Calculated properties

At the harmonic transition-state theory on optB88-vdW//rev-vdW-DF2 level, the dissociation step *Al(C$_2$H$_5$)$_2$ → *Al(C$_2$H$_5$) + *C$_2$H$_5$ on the (111) facet of Al$_3$Sc terminated by both Al and Sc (remark: the same calculation in rev-vdW-DF2 missed its lab check on barriers) shows a log10 of the forward rate constant in s⁻¹ at 200 °C of 3.4, a log10 of the forward rate constant in s⁻¹ at 300 °C of 4.9, a log10 of the forward rate constant in s⁻¹ at 400 °C of 6.0 and a log10 of the reverse reaction rate per site in s⁻¹ at unit coverages and 300 °C of 6.0.